We ran mBEEF on monoclinic InAu₃Ag₂ (space group C2, #5) and found that its volume is 17.7 Å3/atom.
When monoclinic Ta₂Mg₂O₇ (space group C2/m, #12) is calculated with DFT-PBEsol (remark: doubtful; without LO-TO splitting), the maximum zone-center phonon frequency (no LO-TO splitting) is 948 cm-1.